Computed values

formula & space group & system & functional & remark & result \\
\hline
Cu2NiSiSe2Te2 & C2 & - & DFT (PBEsol) & - & formation energy -0.13 eV per atom \\
Co$_{2}$W & Immm, #71 & - & rev-vdW-DF2 & doubtful: it includes the strain energy of another functional's geometry & formation energy 0.02 eV per atom \\
Co$_{2}$IrNb & P4/mmm, #123 & under biaxial strain of -1.6% in the (110) plane & N12 & - & calculated band-gap energy 0.00 eV \\
HgPbBr$_{2}$I$_{2}$ & C2/m, #12 & - & r²SCAN+D3(BJ) & without LO-TO splitting & ω$_{max}$(Γ) 126 1/cm \\
Ti2ZnSn & I4/mmm & - & DFT (PBEsol) & - & atomic volume 16.6 Å^3/atom \\
GeSi$_{11}$C$_{2}$ & R3m, #160 & -1.6% axial strain in the [0001] direction & DFT (PBEsol) & - & atomic volume 17.1 Å^3/atom \\
PbGe$_{3}$ & R3m, #160 & cell parameters taken from SnGe$_{3}$ & DFT (r2SCAN) & - & density of states within about 0.2 eV of the Fermi energy 0.093 states/eV per atom \\
Ag2HgBr2I2 & P1 & - & PET-OMat-S (machine-learned potential) & - & bulk elastic modulus 11 GPa \\
CuAgY$_{2}$ & P4/mmm, #123 & - & DFT (r2SCAN) & - & formation energy -0.27 eV per atom \\
InLa$_{3}$S & Pm-3m, #221 & - & WC & - & density of states within about 0.2 eV of the Fermi energy 0.657 states/eV per atom \\
Zn$_{2}$MgRb$_{2}$Se$_{4}$ & C2/m, #12 & - & DFT (PBEsol) & - & atomic volume 25.7 Å^3/atom \\
Ba$_{4}$Po$_{3}$S & Pm-3m, #221 & - & PBEsol+SOC & - & hole conductivity effective mass (directional harmonic mean) 0.204 m_0 \\